First-principles data

1. Li4CrPaO6 [C2]: r2SCAN+U formation energy relative to the convex hull 36 meV/atom, mass per unit volume 5.49 g/cm^3, formation energy per atom including spin-orbit coupling -2.759 eV/atom
2. Ag2BrF2 [Immm]: r2SCAN meta-GGA Ag 4d contribution to N(E_F) in states per eV per Ag atom 0.61, Br 4p contribution to N(E_F) in states per eV per Br atom 0.71, F 2p contribution to N(E_F) in states per eV per F atom 0.22